Computed values

* Ca2YMg9 in #166: DFT (r2SCAN) 4d orbital population per Y atom (occupied states) 2.5, normalized first moment of the occupied Y 4d projected density of states about E_F -1.09 eV